Within r2SCAN meta-GGA, Sr₂HfRuO₆ (space group No. 87) ((001) biaxial strain, ε = +1%) is found to have a net moment of 0.2 μB per atom.
Within PBE+D3(BJ), Nb₃VSe₈ (space group No. 156) (shear strain of +2.25% between the [0001] and [11̄00] directions) is found to have a mean distance to the nearest neighbour of 2.563 Å, a shortest distance from Se to its first shell of neighbours of 2.490 Å and a longest distance from Se to its first shell of neighbours of 2.595 Å.
Within DFT (PBE), GaYN2 (space group P3m1) is found to have a density of 5.116 g/cm³, a mean distance to the nearest neighbour of 2.044 Å, a lattice constant a of 3.561 Å, a lattice constant c of 5.517 Å and a mean distance from the Y site to its 4 nearest neighbours of 2.216 Å.
NaAg₄Sb₂ (space group No. 166) was studied in rev-vdW-DF2, where its volume equals 23 Å³ per atom.